Within LAK on r²SCAN geometries, an In atom (bonded to 5 O and 1 H; to 6 O without the defect; 2.32 Å from the defect) at interstitial H (charge -1; as H on metal; nearest metals Zn at 1.7 Å, In at 2.3 Å, In at 2.4 Å, In at 2.5 Å and In at 3.0 Å) in non-crystalline In–Ga–Zn oxide with [In]:[Ga]:[Zn] = 4:1:1 (remark: such values missed their lab check, which had only other elements; a learned potential made the glass; usually not the lowest form at this charge; includes a lasting rearrangement of the glass) is found to have a nuclear quadrupole interaction constant C_Q(¹¹⁵In) of 194 MHz.
Within HSE06-D3(BJ)//r²SCAN+rVV10, a neutral Ga atom on Si's site in clean Si(001)-(2×1) with a top layer of Ge (2.36 nm² cell) (remark: r2SCAN+rVV10 missed its lab check; its electronic state is in doubt; may include the trapping of the dopant's carrier) is found to have a segregation energy from layer 9 to layer 2, negative if favorable of -0.62 eV, an energy change on moving the atom from the ninth to the third layer, between dimer rows of -0.22 eV, an E(layer 3, under a dimer row) − E(layer 9) of -0.57 eV, an E(layer 4, between dimer rows) − E(layer 9) of -0.17 eV, a fourth-layer segregation energy under a dimer row, referenced to the ninth layer, negative if favourable of -0.27 eV and an E<sub>seg</sub>, 9th → 6th layer (negative if favorable) of -0.05 eV.
a free pair of neutral sulfur and selenium atoms (lowest electronic state found, positive if the Se end is positive) was studied in scalar-relativistic r²SCAN, where its electric dipole moment μ(r = 0.2 Å) equals -0.29 D, its electric dipole moment μ(r = 0.25 Å) equals -2.27 D, its electric dipole moment μ(r = 0.3 Å) equals -3.70 D, its electric dipole moment μ(r = 0.35 Å) equals -0.95 D, its electric dipole moment μ(r = 0.4 Å) equals -0.96 D and its electric dipole moment μ(r = 0.45 Å) equals -1.12 D.
A full inhibitor layer of methanesulfonic acid (bound by MeSO3H + OH* → CH3SO3* + H2O) on amorphous SiO2 with 4.1 OH per nm² (1.45 nm² cell, 3.4 molecules per nm²) was studied in rev-vdW-DF2//r²SCAN+rVV10 (remark: r2SCAN+rVV10 missed its lab check on layers' densities and losses; one patch of a glass that a learned potential made; the slab has a lower form), where its mean reaction energy, ΔE<sub>rxn</sub>, per molecule equals -0.14 eV and its reaction energy for re-adsorption of the most weakly bound molecule equals -0.05 eV.
Within transition-state theory on rev-vdW-DF2//r²SCAN+rVV10, MoOF4 adsorbed on a full inhibitor layer of bis(dimethylamino)dimethylsilane (bound by SiMe2(NMe2)2 → SiC6H17N2* + ½ H2; 2.0 per nm²), less one molecule per cell, on pristine Mo(110) (1.54 nm² cell) (remark: not checked against measurements; with estimated vibrations) is found to have an activation energy of non-dissociative desorption at 400 °C (Arrhenius) of 3.77 eV, a log10 of the rate constant for non-dissociative desorption in s⁻¹ at 250 °C of -19.2, a log10 of the rate constant for non-dissociative desorption in s⁻¹ at 400 °C of -11.0 and a log10 of the rate constant for non-dissociative desorption in s⁻¹ at 550 °C of -5.9.
gaseous CoCl2(PH3) (name: dichloro(phosphine)cobalt) was studied in B2GP-PLYP-D3(BJ)//ωB97X-D3(BJ) (remark: not checked against measurements; a ground state's spin is unsure), where its adiabatic IP equals 9.20 eV.
Within PBEsol + Landauer transport, the Σ9 (221)[1-10] symmetric tilt grain boundary in bcc Ta (remark: the same calculation in r2SCAN missed its lab check) is found to have an area-normalized resistance of 0.974 fΩ m², a mean electron reflectance of 63.3 % and a specific Landauer conductance (per unit area) of 0.6491 ×10¹⁵ S/m².
gaseous PbBr (name: lead monobromide) was studied in ωB97M-V without VV10//ωB97X-D3(BJ), where its dipole moment μ equals 3.48 D.